formula & symmetry & case & method & remark & result \\
\hline
gas-phase reaction SiI3N(C(CH3)(NCH3))(CH3) → CH3NC(CH3)NCH2 + SiHI3 & - & - & RPBE//PBE0-D3(BJ) & not checked against measurements & reaction enthalpy at 298 K 141.3 kJ/mol \\
the gas-phase reaction SbCl3(py) → SbCl3 + pyridine & - & py: pyridine & a collision-limit estimate on ωB97M(2)//PBE0-D3(BJ) & not checked against measurements & log10 of an upper bound on the high-pressure rate constant in s⁻¹ (200 °C) 12.5 \\
SiH$_{3}$(NiPr$_{2}$) adsorbed on clean Si(100)-(2×2), primitive cell, buckled dimers & - & intact molecule, surface coverage 0.85 nm^-2 & r2SCAN+rVV10 & at best metastable, as a reacted form is lower in r2SCAN+rVV10 & shortest bond from adsorbate H to surface Si 1.67 Å; largest change in Si-H bond length on adsorption 0.122 Å; largest change in Si-N bond length on adsorption -0.027 Å; largest change in C-N bond length on adsorption 0.012 Å \\
gas-phase dissociative ionization e⁻ + PH2(iPr) → PH2⁺ + iPr + 2 e⁻ & - & - & ωB97M-V//ωB97X-D3(BJ) & not checked against measurements & thermochemical threshold energy at 0 K 12.52 eV \\
Ge replacing Zn, plus added H, near the interface of an amorphous Al$_{2}$O$_{3}$ layer on amorphous InGaZn$_{4}$O$_{7}$ & - & in the amorphous InGaZn$_{4}$O$_{7}$, 2.3 Å away from interface 1 & DFT-HSE06 & one site in one model; its depth differs with its charge; not checked against measurements & binding energy (positive if bound) relative to interstitial H 6.9 Å into the amorphous InGaZn4O7 (Fermi level at the VBM of amorphous InGaZn4O7) -1.22 eV; binding energy (positive if bound) relative to interstitial H 6.9 Å into the amorphous InGaZn4O7 (Fermi level at mid-gap of amorphous InGaZn4O7) -1.22 eV \\
amorphous gallium-zinc oxide (2:1 Ga:Zn) & - & O atom (bonded to 2 Ga and 2 Zn; 2.91 Å from the defect) at an O vacancy holding two H (charge 0; as two H on metals; the missing O was bonded to 3 Ga; nearest metals Ga at 1.6 Å, Ga at 2.2 Å, Ga at 3.1 Å, Zn at 3.2 Å and Ga at 3.3 Å) & DFT-r2SCAN & such values missed their lab check; a learned potential made the glass & quadrupole coupling C_Q of ¹⁷O -2.95 MHz; field-gradient asymmetry η 0.80 \\
the gas-phase ion-pair formation e⁻ + TiMe2 → TiMe⁺ + CH3⁻ + e⁻ & - & - & CCSD(T)//ωB97X-D3(BJ) & not checked against measurements & thermochemical threshold energy at 0 K 9.14 eV \\
amorphous 2:1:2 indium-gallium-zinc oxide & - & O atom (bonded to 1 In, 1 Ga and 2 Zn; 2.44 Å from the defect) at interstitial H (charge -1; as H on metal; nearest metals Ga at 1.7 Å, Ga at 1.8 Å, In at 2.7 Å, Zn at 3.0 Å and Ga at 3.3 Å) & LAK on r2SCAN geometries & such values missed their lab check; a learned potential made the glass; usually not the lowest form at this charge & quadrupole coupling C_Q of ¹⁷O -2.30 MHz \\
B2 NiAl & - & Al-site Fe & DFT-r2SCAN & not checked against measurements & relaxation volume -0.5 Å³; local moment on the solute 3.0 μB; change in the total moment from the defect 4.2 μB; slope of the formation energy with tensile biaxial strain in the (001) plane 4 meV/%; slope of the formation energy with tensile strain under uniaxial stress along [100] 1 meV/% \\
reaction MoCp(CO)2* → Mo(CO)2* + (Cp)* on Mo(110) precovered with 11.4 O per nm² & - & simulation cell of 1.75 nm² in the surface plane & harmonic transition-state theory on r2SCAN+rVV10//rev-vdW-DF2 & the same calculation in rev-vdW-DF2 missed its lab check on clean surfaces' barriers; the layer has a lower arrangement that the search missed; the barrier may be far too high, as the path may not begin at the reactant's lowest pose & log10 of the forward rate constant in s⁻¹ (200 °C) -30.5; log10 of the forward rate constant in s⁻¹ (300 °C) -22.5; log10 of the forward rate constant in s⁻¹ (400 °C) -16.8 \\
amorphous indium-gallium oxide (1:1 In:Ga) & - & Ga atom (neighbours O at 1.82, 1.84, 1.86 and 1.89 Å; nearest metal Ga at 2.82 Å; 2.3 Å from the defect) at interstitial H (charge 0; as H on metal; nearest metals In at 1.9 Å, Ga at 2.3 Å, In at 2.5 Å, Ga at 2.9 Å and In at 3.1 Å) & LAK on r2SCAN geometries & a learned potential made the glass; the structure isn't a minimum in HSE06; the isotropic part lacks core polarization; this form is never the stable one in HSE06 & isotropic ⁶⁹Ga hyperfine coupling -61.7 MHz; principal ⁶⁹Ga hyperfine value (smallest in size) -59.9 MHz; principal ⁶⁹Ga hyperfine value (middle in size) -60.9 MHz; principal ⁶⁹Ga hyperfine value (largest in size) -64.4 MHz \\
low-k organosilicate glass (SiCOH) with a 2:3 CH3:Si ratio (Si$_{27}$C$_{18}$O$_{45}$H$_{54}$ supercell) & - & reaction Si-O + H2O → Si-OH + H-O of one molecule with one Si-O bond, one typical bond, r = 1.62 Å, θ(Si–O–Si) = 150°, nearest neighbors of attacked Si: 3 O and 1 C, of leaving O: 2 Si & r2SCAN on r2SCAN+rVV10 geometries & the same calculation in r2SCAN+rVV10 missed its lab check on reaction energies; the glass is a bond-switching model & reaction energy (from the free gas and the empty glass, negative if favourable) 0.23 eV \\
amorphous 1:2:1 indium-gallium-zinc oxide & - & O atom (bonded to 2 In, 1 Ga and 1 Zn; 2.74 Å from the defect) at an O vacancy holding two H (charge 0; as two H on metals; the missing O was bonded to 1 Ga and 3 Zn; nearest metals Zn at 1.7 Å, Zn at 1.9 Å, Zn at 1.9 Å, Ga at 2.4 Å and In at 3.5 Å) & DFT-r2SCAN & not checked against measurements; a learned potential made the glass; includes a lasting rearrangement of the glass; with the core hole its sign may differ & initial-state O 1s binding-energy shift (relative to its element's mean in the defect-free film) -0.31 eV; initial-state O 1s binding-energy shift (relative to the same atom without the defect) -0.04 eV \\
ScF$_{3}$ bulk & Pm-3m & etch reaction ScF3(s) + 3 Hacac(g) → Sc(acac)3(g) + 3 HF(g) & ωB97M-V//r2SCAN+rVV10 & only r2SCAN+rVV10 has a lab check's verdict & overall reaction energy per atom removed 2.28 eV \\
amorphous indium-zinc oxide (2:1 In:Zn) & - & O atom (bonded to 2 In and 1 Zn; 3.09 Å from the defect) at interstitial H (charge +1; as a hydroxyl; nearest metals In at 2.4 Å, In at 2.7 Å, In at 2.8 Å, In at 2.9 Å and In at 3.3 Å) & HSE06 on r2SCAN geometries & such values missed their lab check; a learned potential made the glass & quadrupole coupling C_Q of ¹⁷O 5.52 MHz \\
Cl adatom on Ir(111) & - & - & transition-state theory on RPBE with r2SCAN+rVV10's prefactor & the same calculation in r2SCAN+rVV10 missed its lab check on barriers; only a scale, as the barrier is under 3 kT & rate per path of hopping in the easiest direction (250 °C) 2.3e+11 s⁻¹; rate per path of hopping in the easiest direction (400 °C) 4.3e+11 s⁻¹ \\
polar orthorhombic (Pca2_1) HfO$_{2}$, La on 6.25% of cation sites, Y on 6.25% of cation sites, compensating O vacancies on 3.12% of O sites & - & cell and ions relaxed to zero stress, single Hf$_{28}$La$_{2}$Y$_{2}$O$_{62}$ SQS cell & r2SCAN+rVV10 & - & volume per cation site 34.17 Å³; mean polar displacement of the anions from their fluorite sites 0.228 Å \\
bare Pt(111) versus amorphous SiO2 with 4.1 OH per nm² & - & initial uptake of MoOF4 with no inhibitor, precursor at 10 Pa & transition-state theory on r2SCAN+rVV10 (no better than guessing on published processes) & this method missed its lab check on sticking probabilities; first steps on ideal surfaces, not a film's selectivity; one patch of a glass that a learned potential made; the limits are for a further step that takes 1 s or no time; the slab has a lower form; this approach missed its lab check on selectivity & lower limit of log10 of the uptake rate on Pt(111) over that on SiO2 (250 °C) -15.2; lower limit of log10 of the uptake rate on Pt(111) over that on SiO2 (400 °C) -14.9; lower limit of log10 of the uptake rate on Pt(111) over that on SiO2 (550 °C) -14.3; upper limit of log10 of the uptake rate on Pt(111) over that on SiO2 (250 °C) -5.5; upper limit of log10 of the uptake rate on Pt(111) over that on SiO2 (400 °C) -4.6; upper limit of log10 of the uptake rate on Pt(111) over that on SiO2 (550 °C) -3.6 \\
alpha-quartz SiO2 & P3221 & Al on Si's site next to interstitial Cu, charge -1, spin 1/2, about C2 symmetry, nucleus: Cu with 2 O at 2.07 Å and 1 Si at 2.30 Å, part of the defect and with the most spin & DD-PBE0 on HSE06 geometries & transition-metal guests' couplings missed their lab check; this charge is never the stable one; the orbital term is left out, and may be large & axial ⁶³Cu hyperfine coupling b (A∥ = a + 2b) 46.6 MHz \\
Si_i in amorphous Ta$_{50}$C$_{25}$N$_{25}$ & - & optimized from starting points in the largest free-volume pockets, avg. over sites & DFT-r2SCAN & a learned potential made the glass & Bader charge of Si (at the easiest hop's saddle) 0.40 e; Bader volume of Si (at the easiest hop's saddle) 13.7 Å³; magnetic moment of Si (at the easiest hop's saddle) 0.0 μB; distance from Si to its nearest atom (at the easiest hop's saddle) 1.84 Å \\
gaseous HfMeF3⁻ & - & doublet, anion of: trifluoro(methyl)hafnium & ωB97X-D3(BJ) & - & Hirshfeld charge on the Hf atom 0.41 e; Hirshfeld charge on the methyl ligand -0.34 e; least positive Hirshfeld charge on one F atom -0.36 e; most positive Hirshfeld charge on one F atom -0.35 e; Hirshfeld spin population on the Hf atom 0.88; Hirshfeld spin population on the methyl ligand 0.05 \\
β-Si3N4 & P63/m & Os on Si's site, net spin 1 μB at charge -3 and 2 μB at charge -4 & DFT-r2SCAN & one charge is never the lowest (negative U); the spin is unsure; an unsure charge correction & mass-weighted displacement ΔQ between the charge states (-3/-4) 1.91 amu^½ Å; largest displacement of an atom between the charge states (-3/-4) 0.25 Å \\
gaseous SnH(vinyl) & - & name: hydrido(vinyl)tin & ωB97M-V//ωB97X-D3(BJ) & - & Sn 5p share of the orbital emptied by vertical ionization 49 %; Sn 5s share of the orbital emptied by vertical ionization 22 %; H 1s share of the orbital emptied by vertical ionization 13 %; C 2p share of the orbital emptied by vertical ionization 12 %; root-mean-square radius of the orbital emptied by vertical ionization 1.9 Å \\
HfO$_{2}$ in the polar orthorhombic Pca2_1 structure with V replacing 12.5% of the cations and 3.12% of the cation sites left empty for charge compensation & - & zero pressure, single Hf$_{27}$V$_{4}$O$_{64}$ SQS realization, uniform (no nucleation or domain walls) switching through the tetragonal phase & HSE06 on r2SCAN+rVV10 geometries & the tetragonal structure is distorted & theoretical band gap (at the transition state) 3.26 eV \\